Compound; Symmetry; Case; Functional; Remark; Result
post-reactive complex for ReF6 + TiCl4 → ReClF5 + TiCl3F (ligand exchange, gas phase); -; doublet; ωB97X-D3(BJ); -; "Re–F separation for the bond that undergoes scission in the reaction 4.70 Å; Mayer bond order of the Re–F bond broken in the reaction 0.00; Ti–Cl separation for the bond that undergoes scission in the reaction 4.34 Å; Mayer bond order of the Ti–Cl bond broken in the reaction 0.00; distance between the Re and Cl atoms that become bonded in the reaction 2.23 Å; Mayer bond order of the Re–Cl bond formed in the reaction 1.24"
h-boron nitride; -; (Al_B + N_B) complex, at the measured lattice, charge +1, spin 1/2, about C1 symmetry, nucleus: N with 3 B at 1.42 to 1.45 Å, 2.89 Å from the atom with the most spin; r2SCAN on HSE06 geometries; in a test radical the isotropic part was over 25% off the all-electron value; "¹⁴N isotropic hyperfine coupling constant 1.99 MHz; nitrogen-14 anisotropic hyperfine parameter (A∥ − a)/2 1.64 MHz"
CoSi2 (cobalt disilicide); No. 225; Sc_Si, rich limits set by the pure elements or spontaneous vacancies, ignoring other compounds; RPBE on r2SCAN geometries; not checked against measurements; "solution energy of Sc under Co-rich conditions, relative to bulk Sc -0.13 eV; solution energy of Sc under Si-rich conditions, relative to bulk Sc 0.49 eV"
oxygen adatom on the (110) face of molybdenum with a pre-existing adlayer of 1.7 2,4-pentanedionate ligands per nm²; -; 1.75 nm² cell, acac: acetylacetonate; optB88-vdW//rev-vdW-DF2; "the same calculation in rev-vdW-DF2 missed its lab check on clean surfaces; the search may have missed a lower arrangement of the layer"; formation energy (reference species: H2O(g), H2(g)) -1.97 eV